First-principles data

According to r²SCAN+rVV10, the reaction Si-N-H* + TaCl5 → Si-N-TaCl4* + HCl (next cycle's ligand exchange; following N-H* + SiCl4 → N-SiCl3* + HCl and then N-SiCl3* + NH3 → N-SiCl2(NH2)* + HCl and then N-SiCl2(NH2)* + NH3 → N-SiCl(NH2)2* + HCl and then N-SiCl(NH2)2* + NH3 → N-Si(NH2)3* + HCl; the grafted Si is bonded to one NH of the surface) on β-Si3N4(0001) surface with 6.0 NH2/nm² and 6.0 NH/nm² (A_cell = 1.50 nm²) has a change in the cell's outward dipole (after the step, with any gaseous product gone, from the surface before the step) of -1.08 e Å.